First-principles data

In2Ta3S6 in R32, rhombohedral; r2SCAN; interband contribution to ε2 at 0.5 eV 1.7; interband contribution to ε2 at 0.75 eV 1.1; interband contribution to ε2 at 1 eV 0.80; interband contribution to ε2 at 1.25 eV 1.6; interband contribution to ε2 at 1.5 eV 5.3; interband contribution to ε2 at 2 eV 8.0
HfNi2Ir in P4/mmm, tetragonal; r2SCAN; interband contribution to ε2 at 0.5 eV 24; interband contribution to ε2 at 0.75 eV 26; interband contribution to ε2 at 1 eV 28; interband contribution to ε2 at 1.25 eV 26; interband contribution to ε2 at 1.5 eV 23; interband contribution to ε2 at 2 eV 31
Rh2HfAl in I4/mmm, tetragonal; r2SCAN; interband contribution to ε2 at 0.5 eV 12; interband contribution to ε2 at 0.75 eV 13; interband contribution to ε2 at 1 eV 15; interband contribution to ε2 at 1.25 eV 18; interband contribution to ε2 at 1.5 eV 17; interband contribution to ε2 at 2 eV 18
LiSr2Pt4Si3 in P-4m2, tetragonal; r2SCAN; interband contribution to ε2 at 3 eV 7.8; interband contribution to ε2 at 5 eV 5.3